Simulation summary

| compound | space group | case | functional | remark | result |
|---|---|---|---|---|---|
| Ba₂Ge₂SiSn | Pc, No. 7 | - | HSE | doubtful: it includes the strain energy of another functional's geometry | BaSiGe–BaSnGe mixing energy (P2/c endmembers as reference) 9.980 meV/atom |
| As₅Ga₂In₅P₂ | Imm2, No. 44 | - | r²SCAN | - | calculated width of the largest electronic gap close to E_F 0.510 eV; calculated gap between the highest occupied and lowest unoccupied levels 0.510 eV |
| Al₇Pd₂Y₃ | R3̄m, No. 166 | Cd-on-Pd substitution, 1 of 8 replaced | HSE | - | electronic DOS in a window of about ±0.4 eV centered on the Fermi energy 0.377 states/eV per atom |
| ZrCo2Al | Fm-3m | (110) surface, 4.2 Å film | GGA-PBEsol | - | work function φ 4.0 eV |
| BGaNP | P3m1, No. 156 | - | HSE | - | calculated direct gap E_g,dir 1.375 eV |
| GeO₈Ti₂Zr | Cmm2, No. 35 | neutral Ti-on-Ge antisite, 48-site supercell | HSE12s | - | calculated width of the largest electronic gap close to E_F 3.721 eV; calculated gap between the highest occupied and lowest unoccupied levels 3.721 eV |
| Au₇Ca | Fm3̄m, No. 225 | neutral missing Au atom (next to 12 Au), in the gold-rich limit, using a cell of 32 atoms | r²SCAN+SOC | - | ΔE_f 0.6 eV |
| Ag₂BiIn₅Ni₂ (112̄0) surface | P3m1, No. 156 | 4.5 Å thin film | r²SCAN+rVV10 | doubtful: it includes the strain energy of another functional's geometry | surface energy per unit area 0.7 J m-2 |
| Al₅Ni₄Ru | P4/mmm, No. 123 | - | GGA-PBEsol | - | electronic DOS in a window of about ±0.4 eV centered on the Fermi energy 0.449 states/eV per atom |
| CsLiMnTe₂ | I4̄m2, No. 119 | Cr-on-Mn substitution, 1 of 5 replaced | r²SCAN | not the ground state | substitution energy E_sub 1.1 eV |
| BaGaO₅Ta | C2/c, No. 15 | P-on-O substitution (site 1 of 3), 1 of 20 replaced | DFT-LDA | - | calculated gap between the highest occupied and lowest unoccupied levels 0.478 eV |
| chalcopyrite copper indium disulfide | I4̄2d, No. 122 | Zr-on-Cu substitution, 1 of 8 replaced | WC | doubtful: it includes the strain energy of another functional's geometry | substitution energy E_sub 0.5 eV |
| Ge2Bi2Se5 | Cm | - | TM | doubtful: it includes the strain energy of another functional's geometry | formation enthalpy -0.3 eV/atom |
| ordered Mg₀.₂Zn₀.₈Zr (101) surface | P4/mmm, No. 123 | 6.5 Å thin film | GGA-PBEsol | - | electronic DOS in a window of about ±0.2 eV centered on the Fermi energy 1.007 states/eV per atom |
| F₆InRh | C2/m, No. 12 | free-standing 2D crystal, 1L | r²SCAN-L | doubtful: it includes the strain energy of another functional's geometry | formation enthalpy -2.1 eV/atom |
| ordered Mn₂Ga₀.₅Al₂.₅ (100) surface | C2/m, No. 12 | 17.7 Å thin film | AM05 | - | work function φ 4.2 eV |
| Ag3Cl5 | C2/m | - | r²SCAN | - | electronic DOS in a window of about ±0.4 eV centered on the Fermi energy 0.380 states/eV per atom |
| sulfuric anhydride | P2₁/c, No. 14 | Si-on-S substitution, 1 of 8 replaced | HSE06+D3(BJ) | - | calculated width of the largest electronic gap close to E_F 4.221 eV; calculated gap between the highest occupied and lowest unoccupied levels 3.080 eV; total spin magnetic moment of the cell 2 μB; maximum local spin moment 0.759 μB |
| Cs₃NbO₈ | I4̄2m, No. 121 | neutral interstitial F, 24-atom cell, μ_i = μ_i(pure element) | GGA-PBEsol | - | ΔE_f -2.1 eV |
| Nb5W3 | Cmmm | - | r²SCAN | - | calculated electronic band gap 0.0 eV |
| AlAu (010) surface | Pnma, No. 62 | 7.0 Å thin film | r²SCAN | doubtful | electronic DOS in a window of about ±0.2 eV centered on the Fermi energy 0.299 states/eV per atom |
| CoPS | P21/c | - | SevenNet-l3i5 (machine-learned potential) | - | volume per atom 14 Å³/atom |
| HfNb2Sb | Cmcm | - | PET-MAD-S 1.6 (machine-learned potential) | - | volume per atom 20 Å³/atom |
| Ta2Mo2S3Se5 | Cm | - | PET-MAD-S 1.6 (machine-learned potential) | doubtful: it includes the strain energy of another functional's geometry | formation enthalpy -0.9 eV/atom |
| ZrCuAgSi2 | F222 | - | SCAN | - | electronic DOS in a window of about ±0.4 eV centered on the Fermi energy 0.265 states/eV per atom |
| CaFeSn₃ | I4mm, No. 107 | - | r²SCAN | - | a-axis lattice constant 4.781 Å; lattice parameter c 10.84 Å |
| stannous sulfide | P4/m, No. 83 | Se-on-S substitution (site 1 of 2), 1 of 16 replaced | r²SCAN+rVV10 | doubtful: it includes the strain energy of another functional's geometry | substitution energy E_sub 0.2 eV |
| Sr5Zn6 | Cmmm | neutral Zn vacancy (site 1 of 3), 33-atom cell, Sr-rich | r²SCAN+SOC | doubtful: it includes the strain energy of another functional's geometry | ΔE_f 0.3 eV |
| LiNbWO6 | P-421m | (100) surface, 7.0 Å film | sX-LDA | - | calculated electronic band gap 4.1 eV |
| Au₂InSn | R3m, No. 160 | - | r²SCAN | - | electronic DOS in a window of about ±0.2 eV centered on the Fermi energy 0.356 states/eV per atom; mean Fermi velocity ⟨v_F⟩ 10.78 10⁵ m/s |
| As₂BaCuLi | P4/nmm, No. 129 | - | PBEsol+D3(BJ) | - | electronic DOS in a window of about ±0.4 eV centered on the Fermi energy 0.393 states/eV per atom |
| Cd₃Mg₃S₂Se₄ | Cm, No. 8 | neutral missing Mg atom (site 2 of 3), 36-site supercell | GGA-PBEsol | doubtful: the moment doesn't fit the electron count, so bands are partly filled on this k-mesh | total spin magnetic moment of the cell 1.307 μB; maximum local spin moment 0.212 μB |